Simulation summary

Crystal & Symmetry & System & Functional & Remark & Net magnetic moment [μB per atom] \\
\hline
MnAlSi & #129 & (001)-oriented surface, 22.8 Å film & r2SCAN & - & 0.74 \\
Ba3MnN3 & #176 & - & r²SCAN+rVV10 & - & 0.27 \\
Co4CuGa5 & #123 & (110)-oriented surface, 4.0 Å film & r²SCAN+rVV10 & - & 0.64 \\
Ta8Zn & - & (110) slab, about 14 Å thick, with Ti for the outermost Ta & PBEsol & - & 0.25 \\
Ir2CoAl & - & (11-20) slab, about 8 Å thick, with Ag for the outermost Al & r2SCAN & - & 0.50 \\
VSnS4 & #74 & (110)-oriented surface, 4.9 Å film & LDA & - & 0.00 \\
KRuO3 & #14 & (010)-oriented surface, 8.2 Å film & N12-SX & doubtful: the cells may be in different spin or electronic states, so their differences needn't come from the stated change & 0.07 \\
EuCd2Sb2 & #164 & (0001)-oriented surface, 7.4 Å film & r2SCAN & - & 1.40 \\
MnIr3 & P-6m2 & (11-20) surface, 8.0 Å film & PBEsol & doubtful & 0.32 \\
PrMnSi & #129 & - & v2-sregTM & - & 1.40 \\
CoPdNi2 & I-4m2 & (100) surface, 3.6 Å film & rMS-RPBEl & - & 1.00 \\
Ni4Au3 & #139 & (100)-oriented surface, 4.1 Å film & PBEsol & - & 0.43 \\
MnTiF6 & Fm-3m & (001) surface, 4.0 Å film & HISS & - & 0.62 \\
Ir5CoAl4 & - & (110) film, about 8 Å thick, with Cu for the outermost Co & HSE06 & doubtful: the cells may be in different spin or electronic states, so their differences needn't come from the stated change & 0.14 \\
Co5Ni2 & #12 & (001)-oriented surface, 16.2 Å film & HSE06 & - & 1.62 \\
HoCuS2 & #62 & (100)-oriented surface, 6.7 Å film & PBEsol & not the ground state & 1.00 \\